Calculated properties

r2SCAN+D3(BJ) gives Sr2CaRuO6 (Fm-3m, #225) (remark: not the ground state) a net spin moment of 0.20 μB/atom. DFT-LDA gives the (110) surface of MoNi2Al (P4/mmm) (3.8 Å film) a density of electronic states g(E) within roughly 0.2 eV on either side of the Fermi level of 0.820 states/eV per atom.